First-principles data

Q: What does PBEsol ΔSCF on r²SCAN+rVV10 geometries give for a surface Hf atom (bonded to 7 O; 1.8 Å below the adsorbate-free surface's top heavy atom) beside intact adsorbed NbCl5 on OH-terminated m-HfO2(-111) (terminal OH: 2.3 nm⁻², bridging OH: 2.3 nm⁻²) (coverage 0.76 per nm²) (remark: its lab check passed, but had no case like this; a bond of the surface opens; less sure for a transition metal in a compound)?
A: The core-level Hf 4f7/2 binding-energy shift (relative to the substrate's own line) is 0.15 eV.